bare amorphous InGaZnO$_{4}$ substrate, surface In atom (bonded to 4 O, and to O of the adsorbate; 1.2 Å below the adsorbate-free surface's top heavy atom) beside reacted hexafluoroacetylacetone (enol) (split into C5HF6O2 (on In and Zn) and H (on O)), coverage 0.86 per nm²
functional: r2SCAN ΔSCF on r2SCAN+rVV10 geometries
remark: its lab check passed, but had no case like this; one small patch, and a learned potential made the glass; other products may be lower
In 3d5/2 CLS relative to the substrate component: 0.56 eV
ΔBE_initial(In 3d5/2) vs. substrate peak: 0.40 eV
ΔBE_final(In 3d5/2) vs. substrate peak: 0.16 eV